Computed values

Crystal  Case  Functional  Remark  Isotropic HFCC of ²⁹Si [MHz]  Silicon-29 dipolar hyperfine coupling constant (A∥ − A_iso)/2 [MHz]
4H-silicon carbide  interstitial oxygen atom complexed with a native carbon interstitial, 4H polytype, charge -1, spin 1/2, about Cs symmetry, nucleus: Si with 4 C at 1.76 to 1.89 Å, 1.76 Å from the atom with the most spin  r²SCAN on HSE06 geometries  the isotropic part lacks core polarization  31.6  0.85
Si (silicon)  interstitial ruthenium atom, charge +1, spin 1/2, about D2d symmetry, nucleus: Si with 4 Si at 2.35 to 2.36 Å, 4.53 Å from the atom with the most spin, mean of 4 alike  DD-PBE0 on HSE06 geometries  the isotropic part lacks core polarization  -18.2  -2.26